{"formula": "interstitial H in amorphous In-Ga-Zn-O with an In:Ga:Zn atomic ratio of 1:1:4", "case": "156-atom supercell, sample 1", "xc": "r2SCAN + transition-state theory", "remark": "a learned potential made the glass; the activation energy is too high, to judge by measurements", "log10 of the diffusivity's Arrhenius prefactor in cm²/s (charge +1, 100 to 400 °C)": -1.6}
{"formula": "H_i in a-In-Zn-O (In:Zn = 1:2)", "case": "156-atom supercell, sample 6", "xc": "DD-PBE0 + transition-state theory with r2SCAN prefactors", "remark": "a learned potential made the glass; the activation energy is too high, to judge by measurements", "log10 of the diffusivity's Arrhenius prefactor in cm²/s (charge +1, 100 to 400 °C)": -0.5}